Calculated properties

Calculations on Sb_i in a-SiN:H ([H] = 20 at.%) (charge 0, mean over cells) with r2SCAN+rVV10 on r2SCAN geometries (remark: not checked against measurements; the glass is a bond-switching model; a lower path may be missing) yield a barrier for 10 Å migration out of its deepest site of 3.94 eV. Calculations on the oxidative attack of H$_2$O$_2$ together with NH$_3$ on the Si–Si bond of the silicon model cluster SiH$_2$(SiH$_3$)-SiH$_3$ in water (3 further explicit waters, etchant at 1 mol/L, its parts already together, multistep oxidation) with DLPNO-CCSD(T)/CBS//B3LYP-D4 plus ωB97M-V/SMD solvation (remark: this method missed its lab check) yield a Gibbs free energy of association of the separated reactants into the reactant complex at 25 °C of 30.2 kJ mol⁻¹, a first transition-state free energy with respect to infinitely separated reactants (silicon–oxygen bond formation and hydrogen transfer, 25 °C) of 71.5 kJ mol⁻¹, a ΔG$_{IM}$ relative to the sum of the isolated reactants (adduct intermediate, T = 25 °C) of 65.4 kJ mol⁻¹, a TS2 free energy at 25 °C referenced to infinitely separated reactants (Si-O bond making, Si-Si and O-O bond breaking) of 85.4 kJ mol⁻¹ and a Gibbs free energy change from the separated reactants to the product complex at 25 °C of -465.1 kJ mol⁻¹. Calculations on one Ir adatom at the triangular-microfaceted B step of the Rh(111) surface with transition-state theory on PBEsol (remark: the same calculation in r2SCAN+rVV10 missed its lab check on barriers; the adatom is metastable, as it's lower once it enters or rearranges the surface) yield a per-path rate constant for hopping along the foot of the step at 25 °C of 0.0047 s⁻¹, a per-path rate constant for hopping along the foot of the step at 100 °C of 3.9 s⁻¹, a per-path rate constant for hopping along the foot of the step at 250 °C of 8000 s⁻¹ and a per-path rate constant for hopping along the foot of the step at 400 °C of 560000 s⁻¹. With rev-vdW-DF2, we obtain for the reaction H2* → 2 H* on Si/Ti-terminated C54-TiSi2(131) (axes a < b < c) (remark: not checked against measurements) an energy change of the surface reaction, each species adsorbed on its own of -0.09 eV.